Simulation summary

SnPdPt6 (P4/mmm, No. 123), point defect Cd_Sn, 1/4 substitution
functional: DFT (PBEsol)
N(E) within ~0.4 eV of EF: 1.028 states/eV per atom

Ni2PdP (Cmcm, No. 63), (010)-oriented surface, 8.3 Å thick layer
functional: HSE03
N(E) within ~0.2 eV of EF: 0.375 states/eV per atom

TiZr2C2 (C2/m, No. 12), neutral point defect V_Zr (5-fold site), 30-atom supercell
functional: r2SCAN+SOC
N(E) within ~0.4 eV of EF: 0.528 states/eV per atom

Al3In5PSb7 (Pm, No. 6), neutral point defect V_In (site 4 of 5), 32 atoms per supercell, pure elements as reference
functional: hybrid DFT (HSE06)
remark: doubtful: it includes the strain energy of another functional's geometry
formation energy: 3.42 eV

Mg2Zn2S3Se (R3m), Li substituting for Zn (next to 4 S), 1 in 8
functional: DFT (r2SCAN)
ΔE_sub: 0.73 eV

TiW2Si2C5 (P3m1, No. 156), point defect Ga_Si (site 2 of 2), 1/8 substitution
functional: DFT (PBEsol)
N(E) within ~0.4 eV of EF: 0.377 states/eV per atom

VAg3Te4 (Pmn21, No. 31), point defect I_Te (site 3 of 3), 1/16 substitution
functional: PBEsol+DMFT
maximum long-time d-shell magnetic moment in the paramagnetic phase: 1.875 Bohr magnetons
largest equal-time local magnetic moment of any d shell: 2.548 Bohr magnetons

CuNiCo (P4mm, No. 99), (110)-oriented surface, 3.5 Å thick layer
functional: DFT (PBEsol)
average nearest-neighbour interatomic distance: 2.348 Å
separation of the film's two opposite outermost atomic planes: 1.776 Å
minimum nearest-neighbour distance: 2.233 Å

Al4In4N2AsP5 (Imm2, No. 44)
functional: PET-MAD-S 1.6 (machine-learned potential)
vL (polycrystal): 5.684 km s⁻¹
polycrystalline transverse sound velocity: 3.112 km s⁻¹
Debye temperature ΘD from the average sound velocity: 378.3 K

Al2Ga2AsSb3 (Pmm2, No. 25), point defect Ge_Ga (next to 2 As and 2 Sb), 1/8 substitution
functional: hybrid DFT (HSE06)
calculated maximum gap around the Fermi energy: 0.358 eV
calculated HOMO-LUMO gap: 0.000 eV

CsTaSBr4 (C2)
functional: PET-MAD-S 1.6 (machine-learned potential)
ΔEf: -1.51 eV/atom

AuRhZr (I4mm, No. 107), (100)-oriented surface, 8.5 Å thick layer
functional: HISS
vacuum work function: 3.83 eV

AsS2 (P21, No. 4), point defect Ga_As (site 3 of 4), 1/8 substitution
functional: GW (G₀W₀@r2SCAN)
calculated maximum gap around the Fermi energy: 2.432 eV
calculated HOMO-LUMO gap: 2.432 eV

CuHf6Te2 (P-62m, No. 189), (10-10)-oriented surface, 19.5 Å thick layer
functional: vdW-DF3-opt1
remark: doubtful: it includes the strain energy of another functional's geometry
surface formation energy: 1.50 J/m²

Ga8Cu4Y (C2/m, No. 12)
functional: DFT (r2SCAN)
lattice constant a: 10.18 Å
b lattice parameter: 8.690 Å
cell length c: 5.216 Å

Cr2MgTe4 (Fd-3m, No. 227), neutral point defect Cu_i, 28-atom supercell
functional: DFT (r2SCAN)
total spin moment per cell: 25 Bohr magnetons
largest single-site spin moment (m_max): 3.414 Bohr magnetons